- SbSc₄SnTe₂ (#10), cell parameters taken from Sc₄SnAsTe₂: r2SCAN-L near-Fermi-level density of states (DOS, window half-width ≈ 0.2 eV) 0.329 states/eV per atom
- DyNiRu (#74), (100) plane strained biaxially by -2.4%: DFT-PBEsol (remark: doubtful: the cells may be in different spin or electronic states, so their differences needn't come from the stated change) near-Fermi-level density of states (DOS, window half-width ≈ 0.2 eV) 2.753 states/eV per atom, spin polarization around the Fermi energy -71.89 %, max. atomic spin moment ms 4.717 μ_B, energy difference ΔE with respect to the unstrained lattice 15.53 meV/atom
- Co₇Nb₂ (#12): DFT-r2SCAN (remark: doubtful) near-Fermi-level density of states (DOS, window half-width ≈ 0.2 eV) 1.007 states/eV per atom, spin polarization around the Fermi energy -45.02 %, max. atomic spin moment ms 1.789 μ_B
- F₆MoPb (#148): DFT-PBEsol near-Fermi-level density of states (DOS, window half-width ≈ 0.2 eV) 0.955 states/eV per atom, spin polarization around the Fermi energy 100 %, max. atomic spin moment ms 1.059 μ_B
- CeIrCoSi2 (I-4m2): DFT (LDA) near-Fermi-level density of states (DOS, window half-width ≈ 0.2 eV) 1.124 states/eV per atom
- Co₅MoNiTa (#123): DFT (LDA) near-Fermi-level density of states (DOS, window half-width ≈ 0.2 eV) 0.918 states/eV per atom, max. atomic spin moment ms 0.000 μ_B
- Sc₃Sn₂Ta (#164): revTPSS near-Fermi-level density of states (DOS, window half-width ≈ 0.2 eV) 0.995 states/eV per atom
- LuNi₂ Laves phase (#227): DFT-r2SCAN near-Fermi-level density of states (DOS, window half-width ≈ 0.2 eV) 0.596 states/eV per atom, G_VRH 59.41 GPa, polycrystalline Young's modulus (Hill) 156.6 GPa, elastic stiffness coefficient c11 201.6 GPa, elastic stiffness coefficient c12 114.0 GPa, elastic stiffness coefficient c44 72.86 GPa
- AuCu₂GeTe₄ (#121): DFT-HSE06 near-Fermi-level density of states (DOS, window half-width ≈ 0.2 eV) 0.401 states/eV per atom
- GaMo₆Sn (#123): DFT-HSE06 near-Fermi-level density of states (DOS, window half-width ≈ 0.2 eV) 0.579 states/eV per atom
- BaCu₃Si (#129): r2SCAN+rVV10 near-Fermi-level density of states (DOS, window half-width ≈ 0.2 eV) 0.523 states/eV per atom
- AgAl₃Ni (#8), cell parameters taken from NiAgIr₃: DFT-PBEsol near-Fermi-level density of states (DOS, window half-width ≈ 0.2 eV) 0.395 states/eV per atom